Simulation summary

RPA on r2SCAN's orbitals predicts that an extra Cu atom in amorphous Sc2O3 (charge +1, mean over cells) (remark: not checked against measurements; a learned potential made the glass; from 1 of 2 cells) has a change from r2SCAN in the barrier to migrate 10 Å from the lowest site of 0.11 eV.
RPA on r2SCAN's orbitals gives an Na atom dissolved interstitially in amorphous Si4O5N2 (+1 charge state, average over supercells) (remark: not checked against measurements; a learned potential made the glass; from 1 of 2 cells) a change from r2SCAN in the barrier to migrate 10 Å from the lowest site of 0.00 eV.
RPA on r2SCAN's orbitals gives an Na atom dissolved interstitially in amorphous GeO2 (+1 charge state, average over supercells) (remark: not checked against measurements; a learned potential made the glass; from 1 of 2 cells) a change from r2SCAN in the barrier to migrate 10 Å from the lowest site of 0.00 eV.
RPA on r2SCAN's orbitals gives an Li atom dissolved interstitially in amorphous Si3N4 (+1 charge state, average over supercells) (remark: not checked against measurements; a learned potential made the glass; the guest binds to a flaw of the glass in some cells; from 1 of 4 cells) a change from r2SCAN in the barrier to migrate 10 Å from the lowest site of -0.01 eV.
RPA on r2SCAN's orbitals gives an extra K atom in amorphous SiBCN with 8% H (charge +1, mean over cells) (remark: not checked against measurements; the glass is a bond-switching model; the guest binds to a flaw of the glass in some cells; from 1 of 3 cells) a change from r2SCAN in the barrier to migrate 10 Å from the lowest site of -0.04 eV.
RPA on r2SCAN's orbitals predicts that an extra K atom in amorphous ZrSiO4 (charge +1, mean over cells) (remark: not checked against measurements; a learned potential made the glass; from 1 of 2 cells) has a change from r2SCAN in the barrier to migrate 10 Å from the lowest site of -0.05 eV.
RPA on r2SCAN's orbitals predicts that an extra sodium atom in amorphous hydrogenated silicon carbide (a-SiC:H) with H content of 42% (+1 charge state, average over supercells) (remark: not checked against measurements; the glass is a bond-switching model; from 1 of 3 cells) has a change from r2SCAN in the barrier to migrate 10 Å from the lowest site of 0.01 eV.
RPA on r2SCAN's orbitals gives an extra Al atom in amorphous La2O3 (charge +3, mean over cells) (remark: not checked against measurements; a learned potential made the glass; may be too low, as a lower state was found; a lower path may be missing; from 1 of 3 cells) a change from r2SCAN in the barrier to migrate 10 Å from the lowest site of 0.11 eV.
RPA on r2SCAN's orbitals predicts that Si-rich a-SiN:H (13% H) containing one added Cu atom (+1 charge state, average over supercells) (remark: not checked against measurements; the glass is a bond-switching model; from 1 of 2 cells) has a change from r2SCAN in the barrier to migrate 10 Å from the lowest site of 0.53 eV.
RPA on r2SCAN's orbitals gives an extra potassium atom in amorphous SiOₓ where x = 1.5 (+1 charge state, average over supercells) (remark: not checked against measurements; the glass is a bond-switching model; from 1 of 2 cells) a change from r2SCAN in the barrier to migrate 10 Å from the lowest site of -0.03 eV.
RPA on r2SCAN's orbitals predicts that an Cu atom dissolved interstitially in amorphous TeO2 (+1 charge state, average over supercells) (remark: not checked against measurements; a learned potential made the glass; from 1 of 2 cells) has a change from r2SCAN in the barrier to migrate 10 Å from the lowest site of -0.02 eV.
RPA on r2SCAN's orbitals predicts that an Na atom dissolved interstitially in amorphous Zr2Al2O7 (+1 charge state, average over supercells) (remark: not checked against measurements; a learned potential made the glass; from 1 of 2 cells) has a change from r2SCAN in the barrier to migrate 10 Å from the lowest site of 0.11 eV.